Simulation summary

RPBE//rev-vdW-DF2 predicts that the reaction SiH3Cl* → SiH2Cl* + H* on Si-terminated tetragonal MoSi2(112) precovered with 16.9 Si per nm² (1.24 nm² cell) (remark: not checked against measurements; the surface itself rearranges; the layer rearranges into a lower form than its reference; the layer has a lower arrangement that the search missed) has an energy change of the surface reaction, each species adsorbed on its own of -1.35 eV.
RPBE//rev-vdW-DF2 predicts that splitting of Sc(C2H5)Cl2* into ScCl2* + C2H5* on the mixed aluminum/scandium-terminated Al3Sc(111) surface (remark: this method puts whole depositions too far uphill) has an energy change of the surface reaction, each species adsorbed on its own of 0.09 eV.
r²SCAN+rVV10//rev-vdW-DF2 gives the HF* + O* -> OH* + F* step on the W(110) slab (remark: not checked against measurements) an energy change of the surface reaction, each species adsorbed on its own of -0.40 eV.
rev-vdW-DF2 predicts that N2(ads) → 2 N(ads) on Mo(110) (remark: not checked against measurements) has an energy change of the surface reaction, each species adsorbed on its own of -1.97 eV.
RPBE//rev-vdW-DF2 predicts that the reaction MoCpN* → Mo(Cp)* + N* on Mo/N-terminated β-Mo2N(001) (remark: this method puts whole depositions too far uphill) has an energy change of the surface reaction, each species adsorbed on its own of -0.05 eV.
RPBE//rev-vdW-DF2 gives SiCl2F2(a) → SiClF2(a) + Cl(a) on the Si-terminated (111) face of NiSi2 (remark: not checked against measurements) an energy change of the surface reaction, each species adsorbed on its own of -0.69 eV.
RPBE//rev-vdW-DF2 predicts that the reaction Ta(CH3)3Cl2* + Si* → Ta(CH3)3Cl* + SiCl* on Si-terminated TaSi2(10-12) (remark: this method puts whole depositions too far uphill) has an energy change of the surface reaction, each species adsorbed on its own of -0.60 eV.
r²SCAN+rVV10//rev-vdW-DF2 gives the reaction CH3* → CH2* + H* on Si-terminated CoSi2(111) (remark: not checked against measurements) an energy change of the surface reaction, each species adsorbed on its own of 0.25 eV.
ωB97M-V//r²SCAN+rVV10 predicts that the reaction Hacac → acac* + H* (by O-H scission; Hacac = acetylacetone (enol)) on hydroxylated monoclinic ZrO2(-111), with 4.5 bridging OH per nm² (1.33 nm² cell) (remark: not checked against measurements) has a reaction energy from the separated reactants to the adsorbed products of -1.87 eV.
optB88-vdW//rev-vdW-DF2 predicts that the decomposition of surface-bound C2H4 to surface-bound CH2CH and hydrogen adatom on Ir(211) (remark: not checked against measurements) has an energy change of the surface reaction, each species adsorbed on its own of -0.31 eV.
optB88-vdW//rev-vdW-DF2 predicts that the reaction Si(CH3)(OC(CH3)(CHC(CH3)(O)))* → acac* + SiCH3* on Cu(111) (acac: acetylacetonate) (remark: not checked against measurements) has an energy change of the surface reaction, each species adsorbed on its own of 0.61 eV.
optB88-vdW//rev-vdW-DF2 predicts that the reaction CHOH* → HCO* + H* on Ru(0001) (remark: not checked against measurements) has an energy change of the surface reaction, each species adsorbed on its own of -0.59 eV.
RPBE//rev-vdW-DF2 gives the reaction TiH(CH3)Cl2* + H* → Ti(CH3)Cl2* + H2* on Al-terminated γ-TiAl(110) (remark: this method puts whole depositions too far uphill; may include the slab's own magnetism) an energy change of the surface reaction, each species adsorbed on its own of 0.81 eV.
rev-vdW-DF2 predicts that the reaction Ti(CH3)2* → Ti(CH3)* + CH3* on Si-terminated C49-TiSi2(021) (axes a < c < b) (remark: this method puts whole depositions too far uphill; a bond is so stretched that an adsorbate may be little more than its pieces) has an energy change of the surface reaction, each species adsorbed on its own of -0.64 eV.
optB88-vdW//rev-vdW-DF2 predicts that CH3C(CH)O(ads) → CH3CCH(ads) + O(ads) on TiN(100) with mixed N/Ti termination (remark: not checked against measurements) has an energy change of the surface reaction, each species adsorbed on its own of 1.04 eV.
r²SCAN+rVV10 predicts that the reaction [C6H6N]* + HfCl4 → Cl* + [C6H6N]HfCl3 at a full inhibitor layer of aniline (bound by aniline + OH* → C6H6N* + H2O; 4.2 per nm²) on amorphous HfO2 with 6.7×10¹⁴ OH/cm² (in-plane cell area 1.19 nm²) (remark: not checked against measurements; one patch of a glass that a learned potential made) has a reaction energy from the separated reactants to the adsorbed products of -0.91 eV and a ΔE, separated reactants → separated products of 0.02 eV.
rev-vdW-DF2 predicts that splitting of Al(C2H5)3F* into Al(C2H5)2F* + C2H5* on the mixed aluminum/rhodium-terminated RhAl(110) surface (remark: this method puts whole depositions too far uphill; a bond is so stretched that an adsorbate may be little more than its pieces) has an energy change of the surface reaction, each species adsorbed on its own of -0.44 eV.
rev-vdW-DF2 predicts that the elementary step *AlH(N(CH3)2) → *Al(N(CH3)2) + *H on the Al/Ni termination of NiAl(110) (remark: this method puts whole depositions too far uphill) has an energy change of the surface reaction, each species adsorbed on its own of 0.09 eV.
RPBE//rev-vdW-DF2 gives the reaction Rh(C2H4)(Cp)* → Rh(C2H4)* + (Cp)* on Si-terminated MnP-type RhSi(011) (axes b < a < c) (remark: this method puts whole depositions too far uphill) an energy change of the surface reaction, each species adsorbed on its own of -0.02 eV.
optB88-vdW//rev-vdW-DF2 gives Ta(CH3O)(NH)* → Ta(NH)* + CH3O* on the N-terminated ε-TaN(10-11) surface (remark: this method puts whole depositions too far uphill) an energy change of the surface reaction, each species adsorbed on its own of 0.14 eV.
optB88-vdW//r²SCAN+rVV10 gives the reaction N-H* + Ru(acac)2(CO)2 → N-Ru(acac)(CO)2* + Hacac (Ru(acac)2(CO)2 = bis(acetylacetonato)dicarbonylruthenium) on AlN(0001) with three NH2 and one NH3 per four surface Al atoms (in-plane cell area 1.00 nm²) (remark: not checked against measurements; the polar slab has an unscreened field) a reaction energy from the separated reactants to the adsorbed products of 0.19 eV, a ΔE, separated reactants → separated products of 0.92 eV, an overall reaction energy, separated reactants to separated products (annealed surface) of -0.28 eV and a product desorption energy of 0.73 eV.
r²SCAN+rVV10 gives the reaction Si-N + H2 → Si-H + H-N of one molecule with one Si-N bond in amorphous silicon nitride with excess silicon and 13 at.% incorporated H (SiN:H, simulated as Si52N56H16) (at one 1.79 Å bond picked for a low product, with the attacked Si bonded to 3 N and 1 Si, and the leaving N to 3 Si at angles of 111° and 128° to the bond) (remark: this method missed its lab check on reaction energies; the glass is a bond-switching model) a reaction energy ΔE referenced to the isolated molecule and the bare glass, negative if favorable of -0.72 eV.
r²SCAN+rVV10//rev-vdW-DF2 gives SiF2(ads) → SiF(ads) + F(ads) on Ti5Si3(0001) with mixed Si/Ti termination (remark: not checked against measurements; run without spin, with rev-vdW-DF2's change with spin added; the program warned about an electronic state) an energy change of the surface reaction, each species adsorbed on its own of -0.69 eV.
HSE06-D3(BJ)//r²SCAN+rVV10 gives the reaction H* + H* → H2(g) (recombinative desorption) at neighbouring atoms of two dimers in one row (Si-H and Si-H) on otherwise clean Si(001)-2×1, calculated in a cell of four dimers (in-plane supercell area 1.18 nm²) (remark: not checked against measurements; a bare dimer is flat rather than buckled in some state; a state with two lone dangling bonds may have a lower, spin-polarized form) a reaction energy to the separated products of 1.86 eV and a reaction energy ΔE before by-product desorption, products adsorbed of 2.09 eV.
PBE0-D3(BJ) on r²SCAN+rVV10 geometries predicts that the reaction Si-C + H2O → Si-OH + H-C of one molecule with one Si-C bond in amorphous SiBCN network in which 8% of the atoms are hydrogen (simulation cell Si28B24N54C8H10) (at a representative 2.01 Å Si–C bond, with the attacked Si coordinated by 2 N and 2 C, and the leaving C by 4 Si at 91°, 115° and 117° to that bond) (remark: the same calculation in r2SCAN+rVV10 missed its lab check on reaction energies; the glass is a bond-switching model; other bonds change too; this glass's gap and easiest reactions may be those of defects) has a reaction energy ΔE referenced to the isolated molecule and the bare glass, negative if favorable of 1.28 eV.
RPBE//rev-vdW-DF2 gives the reaction Ir(CH2CHCH2)2(CH2CHCH)* → Ir(CH2CHCH2)2* + CH2CHCH* on Al/Ir-terminated IrAl(110) (remark: this method puts whole depositions too far uphill; a bond is so stretched that an adsorbate may be little more than its pieces) an energy change of the surface reaction, each species adsorbed on its own of -0.15 eV.
rev-vdW-DF2//r²SCAN+rVV10 gives the reaction N-H* + MoCl5 → N-MoCl4* + HCl at a full inhibitor layer of octylphosphonic acid (bound by OctPO3H2 + NH2* → PC8H18O3* + NH3; 4.3 per nm²), less one molecule per cell, on a-Si3N4 slab terminated by NH2 (4.3 nm⁻²) and NH (4.3 nm⁻²) (in-plane cell area 1.16 nm²) (remark: not checked against measurements; its edge-sharing tetrahedra may be unusually reactive; one patch of a glass that a learned potential made; the reference layer relaxed to a lower form; the slab has a lower form) a ΔE, separated reactants → separated products of 2.20 eV.
r²SCAN+rVV10//rev-vdW-DF2 gives the decomposition of surface-bound CH3C(CH2)(CH3)NH2 to surface-bound CH3C(CH)(CH3)NH2 and hydrogen adatom on Rh(111) (remark: not checked against measurements; the slab's lower magnetic state isn't used) an energy change of the surface reaction, each species adsorbed on its own of -0.33 eV.
optB88-vdW//rev-vdW-DF2 gives the reaction SiH2OCH3* → CH3O* + SiH2* on Si-terminated NbSi2(10-12) (remark: not checked against measurements; the surface itself rearranges) an energy change of the surface reaction, each species adsorbed on its own of -0.19 eV.
rev-vdW-DF2//r²SCAN+rVV10 predicts that the reaction [C6H5S]* + MoO2Cl2 → Cl* + [C6H5S]MoO2Cl at a full inhibitor layer of benzenethiol (bound by PhSH + OH* → C6H5S* + H2O; 2.7 per nm²) on amorphous Al2O3 with 7.2×10¹⁴ OH/cm² (in-plane cell area 1.11 nm²) (remark: not checked against measurements; one patch of a glass that a learned potential made; the slab has a lower form) has a reaction energy from the separated reactants to the adsorbed products of -1.26 eV and a ΔE, separated reactants → separated products of -0.21 eV.
r²SCAN+rVV10//rev-vdW-DF2 gives the reaction Ni(dmap)* + O* → Ni(CH3N(CH2)CH2CH(CH3)O)* + OH* on Ni(111) (dmap: 1-dimethylamino-2-propoxide) (remark: this method puts whole depositions too far uphill) an energy change of the surface reaction, each species adsorbed on its own of 0.10 eV.
rev-vdW-DF2 predicts that the reaction SiH3SiH2* → SiH3* + SiH2* on Si-terminated Mo3Si(110) (remark: not checked against measurements; an adsorbate has partly split) has an energy change of the surface reaction, each species adsorbed on its own of -0.24 eV.